DFT results

trigonal Cd3STe2 [P3m1], neutral V_S center (site 1 of 2), 48-atom host supercell, chemical potentials taken from the elemental phases; hybrid DFT (HSE06) (remark: doubtful: it includes the strain energy of another functional's geometry); formation energy: 2.82 eV